When the NV⁻ center in diamond with 3.55% ¹³C under (+2, +2, +2)% strain is calculated with PBE (216 sites) and PyCCE, the C-13 Fermi contact constant A<sub>FC</sub> at C1 is 109 MHz, the number of nuclear quantum memories per colour centre is 1.28 and the T<sub>2</sub>* is 0.441 µs.